First-principles data

PBEsol run on MgBiAsO4 [Cm, No. 8] finished: electron effective mass = 0.49 m_e
LDA run on Hf3Si5 [P-62m] finished: volume = 16 Å³/atom
PBEsol run on Pt2NiCuAl2 [R3m, No. 160] finished: density of states within about 0.2 eV of the Fermi level = 0.519 states/eV per atom, shear modulus (Hill average) = 5.57 GPa, Young's modulus (Hill average) = 16.50 GPa, elastic constant C11 = 153.6 GPa, elastic constant C12 = 146.8 GPa, elastic constant C13 = 140.0 GPa
PBEsol run on TiHfSSe3 [P3m1, No. 156] finished: density of states within about 0.2 eV of the Fermi level = 0.167 states/eV per atom
DD-RSH-CAM run on Cu2InGaS4 [I-4, No. 82], -0.75% uniaxial strain along [110] finished: theoretical smallest direct gap = 2.240 eV
optB86b-vdW run on In3Al2As2NP2 [Cm, No. 8] finished: density of states within about 0.4 eV of the Fermi level = 0.033 states/eV per atom
rVV10 run on Ge2P2Te5 [P-3m1, No. 164] (remark: without LO-TO splitting) finished: highest zone-center phonon = 243 cm-1
LDA run on Ti3NiCu8 [P-3m1, No. 164] (remark: doubtful: it includes the strain energy of another functional's geometry) finished: formation energy = 0.0 eV/atom
HISS run on NbAuLi [Cmme, No. 67] finished: density of states within about 0.2 eV of the Fermi level = 0.291 states/eV per atom
r²SCAN run on ScAgTe2 [R3m] finished: volume = 29 Å³/atom
PBEsol run on CrNiP [P-62m, No. 189] finished: lowest optical phonon at the zone centre (negative if imaginary) = 153.1 cm⁻¹
r²SCAN run on BaAgO2 [P4/mmm] finished: volume = 17 Å³/atom
LDA run on Te2AsPI2 [Pm] finished: highest zone-centre vibration of the computed cell = 285.3 cm⁻¹, energy of mixing from TeAsI and TePI in the P3m1 structure = 2.567 meV/atom
PBEsol run on CaLa2Ru [R-3m] finished: volume = 34 Å³/atom
HSE06 run on Cu2OSe [I-42d] finished: density of states within about 0.2 eV of the Fermi level = 0.566 states/eV per atom
r²SCAN run on HfZrO4 [Pmn21], +3% uniaxial strain along [100] (remark: without LO-TO splitting) finished: highest zone-center phonon = 693 cm-1